DFT results

With LDA, we obtain for a (0 1 0)-oriented Li2ScBiS4 surface [C2/m] (film 3.8 angstroms in thickness) an ionization potential of 5.72 eV. With LDA, we obtain for the (110) surface of KNaH2 [P4/mmm] (12.8 Å film) an ionization potential of 3.84 eV. Calculations on a (11-20)-oriented ScAlN2 surface [P-6m2] (film 3.5 angstroms in thickness) with LDA yield an ionization potential of 3.95 eV. Calculations on a 2D slab of 2H-PbI2 (layer count 2) with r2SCAN+rVV10 yield an ionization potential of 6.54 eV. Calculations on S replacing N in a sheet of BN (1 of 16 replaced) with LDA (remark: doubtful) yield an ionization potential of 3.12 eV. With PBEsol, we obtain for the (001) surface of rock-salt RbF [Fm-3m] (14.4 Å film) an ionization potential of 5.41 eV. With PBE, we obtain for a 2D slab of Hf2ZrS6 an ionization potential of 6.42 eV. Calculations on the (010) surface of Zn4SSeTe2 [Cm] (8.3 Å film) with PBE yield an ionization potential of 5.51 eV. Calculations on a (110) film of CdSe (about 9 Å thick) with PW91 yield an ionization potential of 5.68 eV. Calculations on a 2D slab of WMoSe3Te with r2SCAN (remark: doubtful) yield an ionization potential of 5.48 eV. With PBE, we obtain for the (11-20) surface of Cs2FI [R-3m] (4.8 Å film) an ionization potential of 5.12 eV. Calculations on a (1 1 0)-oriented rock-salt PbTe surface [Fm-3m] (film 11.6 angstroms in thickness) with revPBE yield an ionization potential of 4.50 eV. Measurements on PbTe (Fm-3m) find an ionisation energy of 5 eV (photoemission threshold). With PBE+D3, we obtain for a (0 1 0)-oriented Bi3SbSeTe5 surface [Cm] (film 6.5 angstroms in thickness) (remark: doubtful: the cell's symmetry or starting geometry may have kept it from a lower structure) an ionization potential of 4.80 eV. Calculations on a neutral Te-site vacancy (next to 2 Bi and 1 Sb) in a sheet of BiSbTe3 (20-atom supercell) with PBE (remark: doubtful) yield an ionization potential of 4.64 eV. With HSE06@PBE, we obtain for a (11-20)-oriented GaAl2As3 surface [P3m1] (film 4.0 angstroms in thickness) an ionization potential of 5.89 eV. With PBE+D3(BJ), we obtain for the (110) surface of zinc-blende CuCl [F-43m] (5.8 Å film) (remark: doubtful: the cells may differ in a second way, such as a distortion that only some of them made, so their differences needn't come from the stated change) an ionization potential of 5.36 eV. With MS2, we obtain for a (1 0 0)-oriented ZrTiO4 surface [C2/m] (film 12.1 angstroms in thickness) an ionization potential of 7.49 eV. Calculations on a (0 1 0)-oriented Zn2CdHg3Te6 surface [Cm] (film 13.4 angstroms in thickness) with r2SCAN yield an ionization potential of 5.35 eV. With PBE, we obtain for a 2D slab of NbMoReS6 [Cm] (layer count 3) (remark: doubtful) an ionization potential of 5.21 eV. Calculations on the (11-20) surface of GaAlNAs [P3m1] (5.3 Å film) with LDA yield an ionization potential of 5.17 eV. Calculations on the (110) surface of NaLiSiH6 [F-43m] (10.0 Å film) with LDA yield an ionization potential of 4.72 eV. With PBE+D3, we obtain for the (100) surface of GeSiO4 [C2/m] (13.1 Å film) an ionization potential of 6.34 eV. Calculations on the (11-20) surface of Ca2SbCl [P3m1] (6.9 Å film) with HSE06@PBE yield an ionization potential of 4.18 eV. With PBE, we obtain for a (11-20)-oriented MgZnSe2 surface [R3m] (film 8.3 angstroms in thickness) an ionization potential of 5.98 eV. With PBE+D3(BJ), we obtain for the (11-20) surface of InGa4As4Sb [R3m] (4.1 Å film) an ionization potential of 4.96 eV. Calculations on a 2D slab of WMoS3Se [Cm] (layer count 3) with rev-vdW-DF2 (remark: doubtful) yield an ionization potential of 5.83 eV. With r2SCAN, we obtain for a (0 1 0)-oriented SnGeN2 surface [Ima2] (film 3.8 angstroms in thickness) an ionization potential of 5.17 eV. Calculations on a (1 0 0)-oriented Al3P2As surface [Pmn21] (film 9.9 angstroms in thickness) with LDA yield an ionization potential of 5.67 eV. Calculations on the (11-20) surface of PbCdSeTe [R3m] (6.4 Å film) with HSEsol yield an ionization potential of 5.40 eV. Calculations on a (11-20)-oriented MgCd2ZnO4 surface [P3m1] (film 6.8 angstroms in thickness) with LDA yield an ionization potential of 5.79 eV. Calculations on a (1 0 0)-oriented AgAuS surface [Cmcm] (film 6.7 angstroms in thickness) with WC yield an ionization potential of 5.17 eV. With PBE+D3, we obtain for a (0 1 0)-oriented In2GaAsSb2 surface [Imm2] (film 20.2 angstroms in thickness) (remark: doubtful: the k-points may have missed a band edge, or a crossing of bands) an ionization potential of 4.54 eV.